First-principles data

crystal & space group & method & remark & result \\
\hline
F-43m GaAs(110) on R-3m CaCN2(11-20), fit 2 & - & r2SCAN+rVV10 with HSE06 band edges & - & valence band discontinuity ΔE$_v$ (positive if higher in GaAs) 1.96 eV; conduction band discontinuity ΔE$_c$ (positive if higher in GaAs) -1.59 eV \\
Pb$_4$ZrTi$_3$O$_{12}$ (PZT 25/75) & I4mm & G0W0 with spin-orbit coupling & - & computed band gap E$_g$ 3.43 eV \\
P63/mmc Ti2InN(0001) on Fm-3m K2O(111) & - & r2SCAN+rVV10 & this method failed a lab check: work of separation & work of separation W$_{sep}$ 0.480 J/m2 \\
CuInTiTe3 & P21/m & DFT-r2SCAN & - & modulus of rigidity (G) 15 GPa; Young modulus 39 GPa \\
Cu$_3$Al(100) [Pmmn]/MgF$_2$(100) [P4$_2$/mnm] interface & - & r2SCAN+rVV10 with HSE06 band edges & this method failed a lab check: a barrier's change between two metals on one substrate & Schottky barrier height for electrons 2.82 eV; Schottky barrier height for holes 6.81 eV \\
β-Ga$_2$O$_3$/β-(Al$_x$Ga$_{1-x}$)$_2$O$_3$ (x = 0.75) heterojunction, coherently strained to (010)-oriented β-Al$_{0.25}$Ga$_{1.75}$O$_3$ & - & a dielectric-dependent hybrid + SOC & this method failed a lab check: barrier for holes & valence band discontinuity ΔE$_v$ (positive if higher in β-Ga$_2$O$_3$) 0.140 eV \\
P212121 As2O5(100) on Fm-3m SnF3(100) & - & r2SCAN+rVV10 with HSE06 band edges & - & valence band discontinuity ΔE$_v$ (positive if higher in As$_2$O$_5$) -1.54 eV; conduction band discontinuity ΔE$_c$ (positive if higher in As$_2$O$_5$) -1.72 eV \\
Fm-3m BaTe(100) on Fm-3m YN(100) & - & r2SCAN+rVV10 & - & work of separation W$_{sep}$ 0.470 J/m2; shortest nearest-neighbor distance across the interface 3.33 Å; interfacial dipole shift -0.0269 eV \\
Pd$_3$Te$_2$(010) [Cmcm]/ZnS(100) [F$\bar{4}$3m] interface, lattice match 2 & - & r2SCAN+rVV10 with HSE06 band edges & this method failed a lab check: a barrier's change between two metals on one substrate & Schottky barrier height for electrons 1.78 eV; Schottky barrier height for holes 1.63 eV \\
gallium titanium oxide (Ga$_4$Ti$_7$O$_{20}$) & C2/m & DFT-r2SCAN & - & ΔE$_f$ -2.92 eV/atom \\
zirconium aluminum boride (Zr$_2$AlB$_2$) & P$\bar{6}$m2 & DFT-r2SCAN & - & cell volume per atom 14.5 A^3/atom \\
Pnma TiB(001) on F-43m AlSb(110), fit 2 & - & r2SCAN+rVV10 with HSE06 band edges & this method failed a lab check: a barrier's change between two metals on one substrate & Schottky barrier height for electrons 0.994 eV; Schottky barrier height for holes 0.560 eV \\